Simulation summary

N-substituted m-phase ZrO$_2$ (P21/c) with an anion-site N fraction of 3.12% and a compensating O-vacancy fraction of 1.56%, Zr$_{32}$O$_{61}$N$_2$ supercell, cell shape and volume relaxed to zero stress by r2SCAN+rVV10 => orientationally averaged static dielectric constant, clamped cell 19.7, smallest principal static relative permittivity, strain-clamped 16.6, second-largest principal static permittivity at constant strain 20.8, maximum principal static dielectric constant, strain-clamped 21.8
tetragonal (P42/nmc) phase of ZrO$_2$ doped with Y on 6.25% of cation sites, with 1.56% of the O sites vacant for charge compensation, Zr$_{30}$Y$_2$O$_{63}$ SQS supercell, one configuration, matched to the polar phase's (001) plane at -2% biaxial strain, own lowest-energy orientation by PBEsol (remark: the same calculation in r2SCAN+rVV10 missed its lab check) => orientationally averaged static dielectric constant, clamped cell 36.9, ε$_⊥$ at constant strain (4-fold axis in-plane) 45.8, smallest principal static relative permittivity, strain-clamped 22.5, second-largest principal static permittivity at constant strain 41.4, maximum principal static dielectric constant, strain-clamped 46.9
Si-alloyed polar Pca2₁ HfO$_2$ with Si on 3.12% of cation sites, 0 GPa, Hf$_{31}$SiO$_{64}$ quasirandom supercell, single configuration by LDA => orientationally averaged static dielectric constant, clamped cell 21.9, low-frequency dielectric constant along [100], the long axis, at constant strain 19.2, static relative permittivity ε$_r$ along the b axis at constant strain 24.4, ε$_{cc}$(0) at fixed strain, c being the polar axis 22.2
Sr-substituted m-phase HfO$_2$ (P21/c) with a Sr cation fraction of 9.38% and a compensating O-vacancy fraction of 4.69%, 0 GPa, Hf$_{29}$Sr$_3$O$_{61}$ quasirandom supercell, single configuration by r2SCAN+rVV10 => orientationally averaged static dielectric constant, clamped cell 17.3, smallest principal static relative permittivity, strain-clamped 14.9, second-largest principal static permittivity at constant strain 17.8, maximum principal static dielectric constant, strain-clamped 19.1
monoclinic (P21/c) Hf0.5Zr0.5O2 with Ca on 3.12% of the cation sites and compensating vacancies on 1.56% of the O sites, clamped to the polar phase's (111) plane at 0% biaxial strain, in its own lowest orientation, one quasi-random Zr16Hf15CaO63 cell by r2SCAN+rVV10 (remark: not checked against measurements; the monoclinic phase is strongly distorted) => orientationally averaged static dielectric constant, clamped cell 28.9, clamped static ε$_⊥$, with the long axis at approx. 55° and the twofold axis at approx. 55° to the film normal and the normal within its acute angle 23.3, tr(ε$_∞$)/3 4.67, smallest principal static relative permittivity, strain-clamped 16.6, second-largest principal static permittivity at constant strain 23.9, maximum principal static dielectric constant, strain-clamped 46.2
tetragonal (P42/nmc) phase of Hf$_{0.75}$Zr$_{0.25}$O$_2$ doped with La on 12.5% of cation sites, with 3.12% of the O sites vacant for charge compensation, 0 GPa, Hf$_{21}$Zr$_7$La$_4$O$_{62}$ quasirandom supercell, single configuration by PBEsol (remark: the same calculation in r2SCAN+rVV10 missed its lab check; the tetragonal cell is distorted, and is tetragonal only on average; nearer to cubic than to tetragonal) => orientationally averaged static dielectric constant, clamped cell 33.7, smallest principal static relative permittivity, strain-clamped 29.4, second-largest principal static permittivity at constant strain 30.4, maximum principal static dielectric constant, strain-clamped 41.2
Ce-alloyed polar Pca2₁ HfO$_2$ with Ce on 3.12% of cation sites, 0 GPa, Hf$_{31}$CeO$_{64}$ quasirandom supercell, single configuration by r2SCAN => orientationally averaged static dielectric constant, clamped cell 22.2, low-frequency dielectric constant along [100], the long axis, at constant strain 19.7, static relative permittivity ε$_r$ along the b axis at constant strain 24.3, ε$_{cc}$(0) at fixed strain, c being the polar axis 22.8
(La, Ta) co-doped monoclinic HfO$_2$ (P21/c) with 6.25% La and 6.25% Ta on the cation sites, Hf$_{28}$La$_2$Ta$_2$O$_{64}$ SQS supercell, one configuration, matched to the polar phase's (001) plane at 0% biaxial strain, own lowest-energy orientation by r2SCAN (remark: not checked against measurements) => orientationally averaged static dielectric constant, clamped cell 19.4, ε$_⊥$ at constant strain (long axis ∥ film normal, twofold axis in the film plane) 16.1, tr(ε$_∞$)/3 4.63, smallest principal static relative permittivity, strain-clamped 15.7, second-largest principal static permittivity at constant strain 20.9, maximum principal static dielectric constant, strain-clamped 21.5
tetragonal (P42/nmc) ZrO2 with Ti on 6.25% of the cation sites, clamped to the polar phase's (001) plane at -2% biaxial strain, in its own lowest orientation, one quasi-random Zr30Ti2O64 cell by PBEsol (remark: the same calculation in r2SCAN+rVV10 missed its lab check) => orientationally averaged static dielectric constant, clamped cell 42.2, through-thickness static dielectric constant κ at constant strain, for a film with its fourfold axis along the normal 20.0, smallest principal static relative permittivity, strain-clamped 20.0, second-largest principal static permittivity at constant strain 48.2, maximum principal static dielectric constant, strain-clamped 58.5
polar orthorhombic (Pca2_1) HfO$_2$, Si on 6.25% of cation sites, uncompensated O vacancies on 3.12% of O sites, 0 GPa, Hf$_{30}$Si$_2$O$_{62}$ quasirandom supercell, single configuration by r2SCAN+rVV10 (remark: not checked against measurements) => orientationally averaged static dielectric constant, clamped cell 21.9, tr(ε$_∞$)/3 5.00, low-frequency dielectric constant along [100], the long axis, at constant strain 18.9, static relative permittivity ε$_r$ along the b axis at constant strain 23.9, ε$_{cc}$(0) at fixed strain, c being the polar axis 22.9
monoclinic (P21/c) ZrO2 with Al on 6.25% of the cation sites and Ta on 6.25% of the cation sites, clamped to the polar phase's (001) plane at +2% biaxial strain, in its own lowest orientation, one quasi-random Zr28Al2Ta2O64 cell by PBEsol (remark: not checked against measurements) => orientationally averaged static dielectric constant, clamped cell 20.7, ε$_r$,⊥ (static, clamped), long axis and twofold axis in the film's plane 23.4, tr(ε$_∞$)/3 5.25, smallest principal static relative permittivity, strain-clamped 17.5, second-largest principal static permittivity at constant strain 21.3, maximum principal static dielectric constant, strain-clamped 23.4
SrTiO$_3$ perovskite, (001) film clamped to the lattice of SrVO3, space group I4cm, pseudocubic axes a ≤ b, single domain at 0 K and fixed strain by r2SCAN+rVV10 with PBEsol's Born charges and ε∞ (remark: this method missed its lab check; the cell is polar, so this may be a frozen ferroelectric's response; omits the quantum motion that keeps real SrTiO3 non-polar) => mean static relative permittivity 87.3, out-of-plane static dielectric constant 55.9, static k-value in the a direction 103, static ε$_r$ along b 103, static relative permittivity along the c axis 55.9
perovskite SrTiO$_3$ with 1 Sr replaced by Cd in a supercell of 8 formula units, zero-stress P-4m2 structure, a$_{pc}$ ≤ b$_{pc}$ ≤ c$_{pc}$, single domain, fixed strain, T = 0 K by LDA (remark: the same calculation in r2SCAN+rVV10 missed its lab check; functionals disagree on whether it's polar; omits the quantum motion that keeps real SrTiO3 non-polar) => mean static relative permittivity 800, static k-value in the a direction 1040, static ε$_r$ along b 1040, static relative permittivity along the c axis 327
tetragonal (P42/nmc) ZrO2 with Sr on 3.12% of the cation sites and compensating vacancies on 1.56% of the O sites, clamped to the polar phase's (111) plane at 0% biaxial strain, in its own lowest orientation, one quasi-random Zr31SrO63 cell by LDA (remark: the same calculation in r2SCAN+rVV10 missed its lab check) => orientationally averaged static dielectric constant, clamped cell 42.4, static ε$_{zz}$ at fixed strain, z along the film normal and the fourfold axis at about 55° to z 43.0, smallest principal static relative permittivity, strain-clamped 23.3, second-largest principal static permittivity at constant strain 47.9, maximum principal static dielectric constant, strain-clamped 55.9
superlattice of alternating rutile TiO$_2$ and GeO$_2$ layers in the (100) orientation, stress-free stack of alternating 7- and 1-cation-plane slabs, P2/m, ideal rutile coordinate system, evaluated for one domain at 0 K and constant strain by r2SCAN+rVV10 with PBEsol's Born charges and ε∞ (remark: this method missed its lab check; undoped rutile TiO2 comes out much too soft) => mean static relative permittivity 161, out-of-plane static relative permittivity 83.2, static k-value in the a direction 83.3, static ε$_r$ along b 116, static relative permittivity along the c axis 282
Fe-substituted m-phase ZrO$_2$ (P21/c) with a Fe cation fraction of 18.8% and a compensating O-vacancy fraction of 4.69%, 0 GPa, Zr$_{26}$Fe$_6$O$_{61}$ quasirandom supercell, single configuration by HSE06 (remark: an electronic state is unsure) => orientationally averaged static dielectric constant, clamped cell 19.2, smallest principal static relative permittivity, strain-clamped 17.0, second-largest principal static permittivity at constant strain 20.1, maximum principal static dielectric constant, strain-clamped 20.5
layered perovskite Sr$_2$TiO$_4$ (Ruddlesden-Popper type) with Ba occupying 1 of the Sr sites in every 4 formula units, stress-free, space group P4mm, the ideal Ruddlesden-Popper cell's axes a ≤ b, single domain at 0 K and fixed strain by r2SCAN+rVV10 with PBEsol's Born charges and ε∞ (remark: this method missed its lab check) => mean static relative permittivity 64.3, static k-value in the a direction 86.6, static ε$_r$ along b 86.6, static relative permittivity along the c axis 19.7
tetragonal (P42/nmc) Hf0.75Zr0.25O2 with uncompensated vacancies on 4.69% of the O sites, stress-free, one quasi-random Hf24Zr8O61 cell by LDA (remark: the same calculation in r2SCAN+rVV10 missed its lab check; functionals disagree widely) => orientationally averaged static dielectric constant, clamped cell 55.3, smallest principal static relative permittivity, strain-clamped 19.2, second-largest principal static permittivity at constant strain 68.7, maximum principal static dielectric constant, strain-clamped 78.0
tetragonal (P42/nmc) HfO2 with N on 3.12% of the anion sites and F on 3.12% of the anion sites, Hf$_{32}$O$_{60}$N$_2$F$_2$ supercell, cell shape and volume relaxed to zero stress by HSE06 (remark: the same calculation in r2SCAN+rVV10 missed its lab check; the tetragonal cell is distorted, and is tetragonal only on average) => orientationally averaged static dielectric constant, clamped cell 27.2, smallest principal static relative permittivity, strain-clamped 19.0, second-largest principal static permittivity at constant strain 29.7, maximum principal static dielectric constant, strain-clamped 33.0
In-substituted m-phase Hf$_{0.5}$Zr$_{0.5}$O$_2$ (P21/c) with an In cation fraction of 18.8% and a compensating O-vacancy fraction of 4.69%, 0 GPa, Hf$_{13}$Zr$_{13}$In$_6$O$_{61}$ quasirandom supercell, single configuration by r2SCAN => orientationally averaged static dielectric constant, clamped cell 17.4, smallest principal static relative permittivity, strain-clamped 14.9, second-largest principal static permittivity at constant strain 18.1, maximum principal static dielectric constant, strain-clamped 19.2
Ni-substituted m-phase ZrO$_2$ (P21/c) with a Ni cation fraction of 3.12% and a compensating O-vacancy fraction of 1.56%, 0 GPa, Zr$_{31}$NiO$_{63}$ quasirandom supercell, single configuration by r2SCAN => orientationally averaged static dielectric constant, clamped cell 19.8, smallest principal static relative permittivity, strain-clamped 16.6, second-largest principal static permittivity at constant strain 20.7, maximum principal static dielectric constant, strain-clamped 22.0
tetragonal (P42/nmc) phase of Hf$_{0.25}$Zr$_{0.75}$O$_2$ doped with Sr on 3.12% of cation sites, with 1.56% of the O sites vacant for charge compensation, 0 GPa, Zr$_{24}$Hf$_7$SrO$_{63}$ quasirandom supercell, single configuration by r2SCAN+rVV10 (remark: this method missed its lab check; the tetragonal cell is distorted, and is tetragonal only on average) => orientationally averaged static dielectric constant, clamped cell 37.5, smallest principal static relative permittivity, strain-clamped 27.5, second-largest principal static permittivity at constant strain 41.8, maximum principal static dielectric constant, strain-clamped 43.3
tetragonal (P42/nmc) phase of HfO$_2$ with cation-site Al on 3.12% of cation sites and anion-site F on 1.56% of anion sites, 0 GPa, Hf$_{31}$AlO$_{63}$F quasirandom supercell, single configuration by r2SCAN+rVV10 (remark: this method missed its lab check; the tetragonal cell is distorted, and is tetragonal only on average; functionals disagree widely; the atoms moved further after the cell was relaxed, which leaves some stress) => orientationally averaged static dielectric constant, clamped cell 28.2, smallest principal static relative permittivity, strain-clamped 17.7, second-largest principal static permittivity at constant strain 33.1, maximum principal static dielectric constant, strain-clamped 33.9
tin-doped Hf$_{0.5}$Zr$_{0.5}$O$_2$, monoclinic P21/c polymorph, 6.25% cation-site doping, 0 GPa, Hf$_{15}$Zr$_{15}$Sn$_2$O$_{64}$ quasirandom supercell, single configuration by r2SCAN => orientationally averaged static dielectric constant, clamped cell 18.7, smallest principal static relative permittivity, strain-clamped 15.4, second-largest principal static permittivity at constant strain 19.5, maximum principal static dielectric constant, strain-clamped 21.3